Simulation summary

gas-phase dissociation SiH2(SiMe3) → SiH(SiMe3) + H
functional: ωB97M-V//ωB97X-D3(BJ)
remark: not checked against measurements
BDE at 0 K: 3.02 eV

the gas-phase dissociation SnCl3(OPh) → SnCl3 + OPh
functional: B2GP-PLYP-D3(BJ)//ωB97X-D3(BJ)
remark: not checked against measurements; spin-contaminated
BDE at 0 K: 2.56 eV

cleavage of the Ta(SiH3)F3–F bond in gas-phase Ta(SiH3)F4
functional: B2GP-PLYP-D3(BJ)//ωB97X-D3(BJ)
remark: not checked against measurements
BDE at 0 K: 6.03 eV

gas-phase dissociation Zr(SiMe3)Cl3 → Zr(SiMe3)Cl2 + Cl
functional: ωB97M-V//ωB97X-D3(BJ)
remark: not checked against measurements
BDE at 0 K: 5.25 eV

the gas-phase dissociation SiHFBrI → SiHFBr + I
functional: CCSD(T)//ωB97X-D3(BJ)
remark: not checked against measurements
BDE at 0 K: 3.18 eV

Ge(SiCl3)Cl3 → GeCl3 + SiCl3 (gas phase)
functional: ωB97M-V//ωB97X-D3(BJ)
remark: not checked against measurements
BDE at 0 K: 2.93 eV

gas-phase dissociation InCl2(StBu) → InCl2 + StBu
functional: r²SCAN-D4//ωB97X-D3(BJ)
remark: not checked against measurements
BDE at 0 K: 2.78 eV

cleavage of the Ir(CO)–Cl bond in gas-phase IrCl(CO)
functional: CCSD(T)//ωB97X-D3(BJ)
remark: not checked against measurements
BDE at 0 K: 3.29 eV

gas-phase dissociation SiF(OMe) → Si(OMe) + F
functional: B2GP-PLYP-D3(BJ)//ωB97X-D3(BJ)
remark: not checked against measurements
BDE at 0 K: 6.46 eV

the gas-phase dissociation SiH(SiH3)2 → Si(SiH3)2 + H
functional: ωB97M-V//ωB97X-D3(BJ)
remark: not checked against measurements
BDE at 0 K: 2.95 eV

the gas-phase dissociation Ir(MeCp)(C4H6) → Ir(C4H6) + MeCp, ligand: butadiene
functional: r²SCAN-D4//ωB97X-D3(BJ)
remark: not checked against measurements
BDE at 0 K: 5.19 eV

AlBr3(CO) → AlBr3 + CO (gas phase)
functional: PBE0-D3(BJ)//ωB97X-D3(BJ)
remark: not checked against measurements
BDE at 0 K: 0.54 eV

cleavage of the CF2Br–H bond in gas-phase CHF2Br
functional: PBE0-D3(BJ)//ωB97X-D3(BJ)
remark: not checked against measurements
BDE at 0 K: 4.08 eV

cleavage of the IrClBr–Cl bond in gas-phase IrCl2Br
functional: B2GP-PLYP-D3(BJ)//ωB97X-D3(BJ)
remark: not checked against measurements
BDE at 0 K: 2.59 eV

splitting of SiBr(g) into atomic silicon and atomic bromine
functional: B2GP-PLYP-D3(BJ)//ωB97X-D3(BJ)
remark: not checked against measurements
BDE at 0 K: 3.71 eV

cleavage of the PF2–O bond in gas-phase POF2
functional: ωB97M-V//ωB97X-D3(BJ)
remark: not checked against measurements
BDE at 0 K: 5.04 eV

gas-phase dissociation RhCp(CO)(N2) → Rh(CO)(N2) + Cp
functional: B2GP-PLYP-D3(BJ)//ωB97X-D3(BJ)
remark: not checked against measurements
BDE at 0 K: 3.48 eV

BF(OH)2 → BF(OH) + OH (gas phase)
functional: CCSD(T)//ωB97X-D3(BJ)
remark: not checked against measurements
BDE at 0 K: 6.35 eV

gas-phase dissociation HfCl3(NHMe) → HfCl2(NHMe) + Cl
functional: B2GP-PLYP-D3(BJ)//ωB97X-D3(BJ)
remark: not checked against measurements
BDE at 0 K: 5.34 eV

gas-phase dissociation c-C4H7F → C4H7 (SMILES [CH]1CCC1) + F, parent molecule: fluorocyclobutane
functional: B2GP-PLYP-D3(BJ)//ωB97X-D3(BJ)
remark: not checked against measurements
BDE at 0 K: 4.89 eV

cleavage of the ZnCl(C2H4)–Cl bond in gas-phase ZnCl2(C2H4)
functional: ωB97M-V//ωB97X-D3(BJ)
remark: not checked against measurements
BDE at 0 K: 4.29 eV

cleavage of the RhO–O bond in gas-phase RhO2
functional: B2GP-PLYP-D3(BJ)//ωB97X-D3(BJ)
remark: not checked against measurements
BDE at 0 K: 4.77 eV

the gas-phase dissociation BFCl → BF + Cl
functional: PBE0-D3(BJ)//ωB97X-D3(BJ)
remark: not checked against measurements
BDE at 0 K: 3.16 eV

splitting of HfS(g) into atomic hafnium and atomic sulfur
functional: CCSD(T)//ωB97X-D3(BJ)
remark: not checked against measurements; includes a large, rough spin-orbit shift; an atom's spin-orbit lowering may be too small
BDE at 0 K: 6.03 eV

cleavage of the GeI–F bond in gas-phase GeFI
functional: r²SCAN-D4//ωB97X-D3(BJ)
remark: not checked against measurements
BDE at 0 K: 5.27 eV

gas-phase dissociation RhCp(CO)(py) → RhCp(py) + CO, py: pyridine
functional: ωB97M-V//ωB97X-D3(BJ)
remark: not checked against measurements
BDE at 0 K: 1.25 eV

cleavage of the BiCl–O bond in gas-phase BiOCl
functional: ωB97M-V//ωB97X-D3(BJ)
remark: not checked against measurements
BDE at 0 K: 3.26 eV

gas-phase dissociation Co(EtCp) → Co + EtCp
functional: PBE0-D3(BJ)//ωB97X-D3(BJ)
remark: not checked against measurements
BDE at 0 K: 2.69 eV

Rh(SiH3)(CO)4 → Rh(SiH3)(CO)3 + CO (gas phase)
functional: PBE0-D3(BJ)//ωB97X-D3(BJ)
remark: not checked against measurements
BDE at 0 K: 0.85 eV

symmetric cleavage of gas-phase C2H4 to give CH2 + CH2, parent molecule: ethylene
functional: PBE0-D3(BJ)//ωB97X-D3(BJ)
remark: not checked against measurements
BDE at 0 K: 7.22 eV

gas-phase dissociation SiF3(NHMe) → SiF2(NHMe) + F
functional: B2GP-PLYP-D3(BJ)//ωB97X-D3(BJ)
remark: not checked against measurements
BDE at 0 K: 6.95 eV

cleavage of the CF2Cl–I bond in gas-phase CF2ClI
functional: B2GP-PLYP-D3(BJ)//ωB97X-D3(BJ)
remark: not checked against measurements
BDE at 0 K: 2.00 eV